DFT results

| formula | symmetry | case | method | remark | result |
|---|---|---|---|---|---|
| wurtzite gallium nitride | P6_3mc, no. 186 | antimony substituting for gallium (Sb_Ga), in its lowest form at each charge | HSE06 hybrid DFT | not checked against measurements | algebraically smallest eigenvalue of Pij, the elastic dipole tensor, in the 0 charge state (positive if the crystal expands) 11.1 eV; intermediate principal elastic dipole component, charge 0 (sign convention: positive = expansive) 11.1 eV; elastic dipole tensor, max. principal value (q = 0, > 0 for expansion) 19.9 eV |
| monoclinic zirconia | P2_1/c, no. 14 | zirconium interstitial (Zr_i), in its lowest form at each charge | HSE06 hybrid DFT | a doubtful state; not checked against measurements | lowest of the three principal elastic dipole components, charge +4, Fermi level pinned to the VBM (positive = lattice dilation) 16.2 eV; P2 (principal elastic dipole components ordered P1 ≤ P2 ≤ P3, positive = expansive), q = +4, EF = E_VBM 32.1 eV; maximum principal elastic dipole, charge +4, EF − E_VBM = 0 (positive for expansion) 34.4 eV |
| β-Ga2O3 | C2/m | interstitial O next to interstitial O, in its lowest form at each charge | r2SCAN meta-GGA | not checked against measurements | lowest of the three principal elastic dipole components, charge -2, Fermi level pinned to the VBM (positive = lattice dilation) 8.2 eV; P2 (principal elastic dipole components ordered P1 ≤ P2 ≤ P3, positive = expansive), q = -2, EF = E_VBM 19.1 eV; maximum principal elastic dipole, charge -2, EF − E_VBM = 0 (positive for expansion) 26.9 eV |
| fcc copper | - | zirconium–vacancy pair (Zr_Cu–Vac_Cu), in the lowest form on its migration path | r2SCAN meta-GGA | the same calculation in PBEsol missed its lab check | lowest eigenvalue of the elastic dipole tensor (positive for lattice expansion) 1.8 eV; P2, elastic dipole tensor eigenvalue with P1 ≤ P2 ≤ P3 (positive for expansion) 8.4 eV; largest principal value of the elastic dipole tensor (positive for lattice expansion) 8.8 eV |
| diamond cubic silicon | - | substitutional yttrium atom (Y_Si), in its lowest form at each charge | HSE06 hybrid DFT | - | lowest of the three principal elastic dipole components, charge +1, Fermi level pinned to the VBM (positive = lattice dilation) 2.6 eV; P2 (principal elastic dipole components ordered P1 ≤ P2 ≤ P3, positive = expansive), q = +1, EF = E_VBM 6.1 eV; maximum principal elastic dipole, charge +1, EF − E_VBM = 0 (positive for expansion) 10.9 eV |
| hafnium silicate | I4_1/amd, no. 141 | copper substituting for hafnium (Cu_Hf), in its lowest form at each charge | r2SCAN meta-GGA | not checked against measurements | lowest of the three principal elastic dipole components, charge -3, Fermi level pinned to the VBM (positive = lattice dilation) 11.7 eV; P2 (principal elastic dipole components ordered P1 ≤ P2 ≤ P3, positive = expansive), q = -3, EF = E_VBM 11.7 eV; maximum principal elastic dipole, charge -3, EF − E_VBM = 0 (positive for expansion) 19.7 eV |
| IGZO | P2/m, no. 10 | osmium substituting for gallium (Os_Ga), with its cations ordered, in its lowest form at each charge | DD-r2SCAN | the supercell may bias an open shell's anisotropy; not checked against measurements | lowest of the three principal elastic dipole components, charge +3, Fermi level pinned to the VBM (positive = lattice dilation) 9.5 eV; P2 (principal elastic dipole components ordered P1 ≤ P2 ≤ P3, positive = expansive), q = +3, EF = E_VBM 14.7 eV; maximum principal elastic dipole, charge +3, EF − E_VBM = 0 (positive for expansion) 24.1 eV |
| 4H-silicon carbide | - | phosphorus substituting for carbon (P_C), in its lowest form at each charge | r2SCAN meta-GGA | not checked against measurements | lowest of the three principal elastic dipole components, charge +1, Fermi level pinned to the VBM (positive = lattice dilation) 13.8 eV; P2 (principal elastic dipole components ordered P1 ≤ P2 ≤ P3, positive = expansive), q = +1, EF = E_VBM 18.1 eV; maximum principal elastic dipole, charge +1, EF − E_VBM = 0 (positive for expansion) 18.1 eV |
| wurtzite AlN | P63mc | interstitial O, in its lowest form at each charge | HSE06 hybrid DFT | the same atoms are lower as another defect; not checked against measurements | lowest of the three principal elastic dipole components, charge +1, Fermi level pinned to the VBM (positive = lattice dilation) 8.1 eV; P2 (principal elastic dipole components ordered P1 ≤ P2 ≤ P3, positive = expansive), q = +1, EF = E_VBM 12.0 eV; maximum principal elastic dipole, charge +1, EF − E_VBM = 0 (positive for expansion) 21.3 eV |
| zinc-blende aluminum arsenide | - | nitrogen in an interstitial position (N_i), in the lowest form on its migration path | GGA-PBEsol | not checked against measurements | lowest of the three principal elastic dipole components, charge -1, Fermi level pinned to the VBM (positive = lattice dilation) 0.8 eV; P2 (principal elastic dipole components ordered P1 ≤ P2 ≤ P3, positive = expansive), q = -1, EF = E_VBM 3.1 eV; maximum principal elastic dipole, charge -1, EF − E_VBM = 0 (positive for expansion) 7.4 eV |
| monoclinic hafnium oxide | P2_1/c, no. 14 | lead substituting for hafnium (Pb_Hf), in its lowest form at each charge | HSEsol | not checked against measurements | algebraically smallest eigenvalue of Pij, the elastic dipole tensor, in the 0 charge state (positive if the crystal expands) 3.5 eV; intermediate principal elastic dipole component, charge 0 (sign convention: positive = expansive) 5.8 eV; elastic dipole tensor, max. principal value (q = 0, > 0 for expansion) 7.0 eV |
| wurtzite ZnO | P63mc | Mg on Zn's site, in its lowest form at each charge | HSE06 hybrid DFT | not checked against measurements | algebraically smallest eigenvalue of Pij, the elastic dipole tensor, in the 0 charge state (positive if the crystal expands) -0.5 eV; intermediate principal elastic dipole component, charge 0 (sign convention: positive = expansive) -0.1 eV; elastic dipole tensor, max. principal value (q = 0, > 0 for expansion) -0.1 eV |